Formula	Case	Method	Remark	Result
clean GaN(0001)-(2×2) with Ga adatoms	reaction NH2N(CH3)2(g) → NH2* + N(CH3)2* (dissociative adsorption; NH2 goes to the Ga rest atom and N(CH3)2 to the Ga adatom) at an adatom and the nearest rest atom (bare Ga and bare Ga), surface supercell of 1.05 nm²	rev-vdW-DF2//r2SCAN+rVV10	r2SCAN+rVV10 missed its lab check on barriers	activation barrier from the adsorbed state 0.81 eV; saddle-point energy relative to the separated reactants -0.56 eV; activation energy for the back reaction 2.59 eV
α-quartz SiO2(0001) with a geminal silanol density of 9.7 nm⁻²	etch step (*O)SiF3 + HF(g) + MeOH(g) → *OH + CH3OH(g) + SiF4(g) (HF breaking the last Si-O back bond, with MeOH as the proton's relay; once the site has reacted with 1 HF), in-plane cell area of 1.44 nm²	HSE06-D3(BJ)//r2SCAN+rVV10 with a ωB97M-V cluster correction	r2SCAN+rVV10 missed its lab check on barriers	energy barrier from the adsorbed reactants to the transition state 1.24 eV; relative TS energy (separated reactants = 0) -0.03 eV; transition-state energy relative to the adsorbed products 0.73 eV; overall activation energy (maximum energy rise from any state to any later state, desorption included) 1.24 eV
H-passivated InN(0001) (2×2) surface with N adatoms	reaction Al(CH3)3(g) + H* → Al(CH3)2* + CH4(g) (exchange with a surface group; the molecule's C atom bonds to the surface group's H atom, and the rest of the molecule stays on the surface) at a surface N adatom, surface supercell of 1.30 nm²	RPBE//r2SCAN+rVV10	not checked against measurements	transition-state energy relative to an intermediate 1.72 eV; saddle-point energy relative to the separated reactants 0.22 eV; Ea,rev (from an intermediate) 1.45 eV
amorphous Si3N4 with 4.3 F and 4.3 NH per nm²	etch step (*N)SiF3 + CF4(g) → *N(CF3) + SiF4(g) (CF4 breaking the last Si-N back bond; once the site has reacted with 2 HF), at the Si that starts bonded to F at 1.57, F at 1.58, F at 1.58 and N at 1.67 Å, whose 1.67 Å bond breaks, 1.16 nm² cell	rev-vdW-DF2//r2SCAN+rVV10	r2SCAN+rVV10 missed its lab check on barriers; a structure isn't fully relaxed; its edge-sharing tetrahedra may be unusually reactive; one patch of a glass that a learned potential made; one site of one small amorphous model; the surface is metastable, as it has a lower form	energy barrier from the adsorbed reactants to the transition state 3.37 eV; relative TS energy (separated reactants = 0) 3.06 eV; transition-state energy relative to the adsorbed products 3.93 eV; overall activation energy (maximum energy rise from any state to any later state, desorption included) 3.37 eV
adsorbate-free zinc-blende ZnS(110) surface	etch step HF(g) → F (on 1 Zn) + H (on 1 S), with the surface's Zn-S parted (HF splitting its H-F bond, starting over Zn and S), cell area 1.22 nm²	rev-vdW-DF2//r2SCAN+rVV10	not checked against measurements	intrinsic activation energy (relative to the adsorbed reactant) 0.85 eV; transition-state energy vs. reactants at infinite separation 0.33 eV
(2×1) Ge(100) with one bromine atom chemisorbed on each atom of the surface dimers	etch step (*Ge)2(*GeBr)GeBr + MeOH(g) → (*Ge)2(*GeBr)Ge(OCH3) + HBr(g) (MeOH replacing Br), in-plane cell area of 1.28 nm²	HSE06-D3(BJ)//r2SCAN+rVV10	r2SCAN+rVV10 missed its lab check on barriers; the saddle may be that of another motion	energy barrier from the adsorbed reactants to the transition state 1.11 eV; relative TS energy (separated reactants = 0) 0.89 eV; transition-state energy relative to the adsorbed products 0.36 eV; overall activation energy (maximum energy rise from any state to any later state, desorption included) 1.11 eV
rutile-structured SnO2(110) after surface fluorination to 9.3 F/nm²	ligand transfer F* + HCl → Cl* + HF, which hands Cl to a top Sn atom (originally bonded to 5 O and 1 F), cell area 1.29 nm²	HSE06-D3(BJ)//r2SCAN+rVV10	r2SCAN+rVV10 missed its lab check on barriers; sensitive to the slab's thickness	intrinsic activation energy (relative to the adsorbed reactant) 0.97 eV; transition-state energy vs. reactants at infinite separation 0.65 eV; ETS − E_products(ads) 1.34 eV; overall energy barrier, desorption included (largest energy rise from any state to any later state) 0.97 eV
otherwise hydrogen-terminated diamond (110)	reaction PH2* → PH* + H* (decomposition of an adsorbed fragment; the group's H moves to a surface C atom that is bonded to its site) at two bonded surface atoms (C-PH2 and bare C), simulation cell of area 1.07 nm²	r2SCAN+rVV10	this method missed its lab check on barriers	activation energy Ea 0.74 eV; backward energy barrier 1.39 eV